Computed values

compound & system & functional & remark & site-to-site variation (1σ) in the Zn 2p core-level shift across the 8 sites where the atom in question is Zn [eV] \\
\hline
low-density amorphous structure of InGaZnO4 at 5.24 grams per cubic centimetre & nearest metal to an H on metal at an O vacancy holding one H (charge -1; with two electrons trapped on metals) & HSE06 ΔSCF on r²SCAN geometries & not checked against measurements; a learned potential made the glass; some sites may ionize in a larger cell; most sites are probably less stable than at charge +1 & 0.38 \\